Calculated properties

With DFT (PBEsol), we obtain for a neutral Sr vacancy in Sr2Ir3CuGa4 (P-4m2) (30-atom cell, from the pure elements) an energy of formation of 3.64 eV.

Calculations on tetragonal AlFeGe (#129) with PET-OMat-S (machine-learned potential) (remark: without LO-TO splitting) yield a highest Γ-point phonon frequency of 345 cm⁻¹.

Calculations on a slab cut parallel to the (110) plane of niobium(II) oxide (roughly 10 angstroms thick) with DFT (PBEsol) yield a density of states N(E) averaged over approximately EF ± 0.2 eV of 0.600 states/eV per atom.

Calculations on a tin-on-arsenic substitution (next to 3 Ga and 1 In) in monoclinic As2Ga3InN2 (#6) (1 in every 8 substituted) with DFT (PBEsol) yield a density of states N(E) averaged over approximately EF ± 0.4 eV of 0.141 states/eV per atom.

With DFT (r2SCAN), we obtain for rhombohedral Cu2GaPtSc4 (#166) a density of states N(E) averaged over approximately EF ± 0.2 eV of 0.653 states/eV per atom.

With HSE12, we obtain for an iron-on-silicon substitution in wurtzite-derived zinc silicon nitride (x_Fe = 12.5%) a calculated largest energy gap near the Fermi level of 2.364 eV, a calculated HOMO-LUMO gap of 1.311 eV, a total spin moment ms of the cell of 4 μ_B and a largest atomic spin magnetic moment of 3.527 μ_B.

With optB86b-vdW, we obtain for Fe substituting for Cu in Mg6Pd2Cu (P-3m1) (1 in 4) a density of states N(E) averaged over approximately EF ± 0.4 eV of 0.421 states/eV per atom, a spin polarization around the Fermi energy of -18.21 %, a total spin moment ms of the cell of 2.221 μ_B and a largest atomic spin magnetic moment of 2.399 μ_B.

Calculations on a cadmium-on-gold substitution (8-fold site) in tetragonal Au3NbZr4 (#123) (1 in every 12 substituted) with hybrid DFT (HSE06) yield a substitution energy E_sub of 0.95 eV.

Calculations on the (010) surface of FrSeO2F (P21/m) (13.2 Å film) with BEEF-vdW yield an EA of 2.92 eV.

With DFT (r2SCAN), we obtain for a strontium-on-scandium substitution in tetragonal Al4N5Sc (#119) (1 in every 5 substituted) a total spin moment ms of the cell of 1 μ_B and a largest atomic spin magnetic moment of 0.142 μ_B.

With PBEsol+SOC, we obtain for a slab cut parallel to the (110) plane of Cu2GdIn (roughly 9 angstroms thick) a net magnetic moment μ of 1.79 Bohr magnetons per atom.

Calculations on monoclinic AlGa3SSeTe2 (#8) with rev-vdW-DF2 yield a ΔEf of -0.50 eV/atom.

With SevenNet-0 (machine-learned potential), we obtain for a (110) slab of cubic F6NaRe (#225) (8.9 Å thin film) an E_surf of 0.23 J/m².

With optB88-vdW, we obtain for a tungsten-on-niobium substitution (site 1 of 3) in tetragonal Nb7Ti (#139) (1 in every 28 substituted) a density of states N(E) averaged over approximately EF ± 0.4 eV of 1.475 states/eV per atom.

With DFT (r2SCAN), we obtain for an iron-on-tungsten substitution (site 1 of 2) in trigonal Mo3P7Ta2W2 (#156) (1 in every 8 substituted) a density of states N(E) averaged over approximately EF ± 0.4 eV of 0.341 states/eV per atom, a spin polarization around the Fermi energy of -2.74 %, a total spin moment ms of the cell of 2.67 μ_B and a largest atomic spin magnetic moment of 2.602 μ_B.

Calculations on a slab cut parallel to the (010) plane of Ca2O6PbSn (roughly 12 angstroms thick, using the ordered phase's crystallographic axes) with hybrid DFT (HSE06) yield a calculated min. direct gap of 2.238 eV.

With DFT (PBEsol), we obtain for an indium-on-gold substitution in monoclinic AuNbZr6 (#12) (1 in every 4 substituted) (remark: doubtful) a substitution energy E_sub of 0.24 eV.

Calculations on a sheet of AsSeCl (C2/m) (1 layer) with PBEsol+D3 yield a cleavage energy of 0.38 J/m².

Calculations on a (010) slab of monoclinic CaN6Zr5 (#12) (4.9 Å thin film) with hybrid DFT (HSE06) yield a calculated bandgap energy of 0.00 eV.

With DFT (r2SCAN), we obtain for a sheet of HgPtCl6 (C2/m) (1 layer) a calculated min. direct gap of 1.519 eV.

With DFT (r2SCAN), we obtain for a (100) slab of tetragonal Ag4Cu (#129) (11.4 Å thin film) a density of states N(E) averaged over approximately EF ± 0.2 eV of 0.298 states/eV per atom.

Calculations on Bi substituting for Te (next to 2 Ba and 2 La) in BaLa2Te4 (Cmcm) (1 in 16) with AM05 yield a total spin moment ms of the cell of 1 μ_B and a largest atomic spin magnetic moment of 0.600 μ_B.

With DFT (PBEsol), we obtain for monoclinic Cd3HgTe4 (#8) an atomic volume of 34.3 A^3/atom.

Calculations on orthorhombic Ni4Pt3 (#71) with WC (remark: doubtful: it includes the strain energy of another functional's geometry) yield a ΔEf of -0.07 eV/atom.